Simulation summary

Compound, Space group, Case, Theory, Remark, Result, experiment
Y4Co3Zn, No. 25, "biaxial ε∥ = +1%, (010) plane", PBEsol+DMFT, -, calculated band-gap energy 0.00 eV, -
ScAuSnS3, No. 63, at the lattice parameters of YAuSnS3, DFT (PBEsol), -, direction-averaged hole mass mh (harmonic mean) 0.308 m0, -
Re4Fe7RhSi4, No. 215, -, DFT (r2SCAN), -, ΔHf 0.06 eV per atom, -
Ga7AlN4P4, No. 156, -, DFT (PBEsol), -, ΔHf -0.28 eV per atom, -
BeCu2SnTe4, No. 82, -, DFT (PBEsol), -, ΔHf -0.16 eV per atom, -
RaHg2P2, No. 164, -, TM, -, DOS within ~0.2 eV of EF 0.066 states/eV per atom, -
Fe3As, No. 221, -, hybrid DFT (HSE06), -, DOS within ~0.2 eV of EF 0.246 states/eV per atom; spin polarization ratio near the Fermi energy -9.64 %; largest on-site spin moment 3.119 μ_B, -
Fe5Pt4Pd, No. 47, -, EAM (force field), -, mean atomic volume 12.9 Å3/atom, -
Fe5CoRh2, No. 139, "biaxial ε∥ = -0.75%, (001) plane", DFT (PBEsol), -, a-axis lattice constant 5.739 Å; lattice parameter c 5.859 Å; ρ_calc 9.361 g/cm³; mean nearest-neighbour (NN) spacing 2.503 Å; shortest Fe nearest-neighbour distance 2.503 Å; largest Fe–ligand distance in the first coordination shell 2.503 Å, -
HfTi2PdNi3P4, No. 6, at the lattice parameters of HfTi2PdNi3As4, LAK, -, DOS within ~0.4 eV of EF 0.368 states/eV per atom, -
MoIr3, No. 194, -, DFT (r2SCAN), -, a-axis lattice constant 5.512 Å; lattice parameter c 4.395 Å; ρ_calc 19.31 g/cm³; mean nearest-neighbour (NN) spacing 2.713 Å; shortest Ir nearest-neighbour distance 2.712 Å; largest Ir–ligand distance in the first coordination shell 2.760 Å, "a = 5.487, c = 4.385 Å (MgCd3 type)"
RbLiTeBr4Cl2, No. 5, at the lattice parameters of CsLiTeBr4Cl2, DD-r2SCANH, -, "calculated direct gap Eg,dir 4.534 eV", -
Co3Al4, I4/mmm, +1.5% biaxial strain in the (001) plane, DFT (PBEsol), -, mean atomic volume 12.5 Å3/atom, -
KBiF6, R-3, -, DFT (PBEsol), -, ΔHf -2.21 eV per atom, -
Li2MgSiS4, No. 82, -, B1WC, -, "calculated direct gap Eg,dir 4.655 eV", -
In3NP2, No. 156, "biaxial ε∥ = -0.8%, (0001) plane", DFT (PBEsol), -, "strain energy per atom 1.386 meV per atom; average in-plane normal stress (+ tensile, − compressive) -1.178 GPa", -
D022-Mn3Ga, -, -, DFT (r2SCAN), not the ground state, ΔHf -0.04 eV per atom, -
Pb3HgTe4, No. 2, ordered P-1 structure, DFT (r2SCAN), doubtful: a label or description may not fit the structure that was computed, total energy with respect to the C2/m-ordered phase 0.183 meV per atom, -
Mg4MnCd3S4Te4, No. 8, +4.5% [010] uniaxial strain, DFT (r2SCAN), -, largest on-site spin moment 4.427 μ_B; strain energy per atom 7.216 meV per atom; uniaxial normal stress (compression negative) 1.789 GPa, -
cesium hexafluoroiodate(V), No. 166, -, hybrid DFT (HSE06), doubtful: two programs disagree under PBEsol, mean nearest-neighbour (NN) spacing 2.156 Å; average distance from the I site to its 6 nearest neighbors 1.978 Å, -
C3I3N3, R-3c, -, DFT (LDA), doubtful, direction-averaged hole mass mh (harmonic mean) 1.117 m0, -
ZnSbAs, No. 198, 1 GPa, HSE12s, -, calculated band-gap energy 0.00 eV, -
Na2ThSb2, No. 164, +0.75% [1-100]/[11-20] shear strain, HISS, -, calculated band-gap energy 1.29 eV, -
weberite-type La3NbO7, No. 62, "biaxial ε∥ = -1.2%, (100) plane", r2SCAN+SOC, -, direction-averaged hole mass mh (harmonic mean) 2.360 m0, -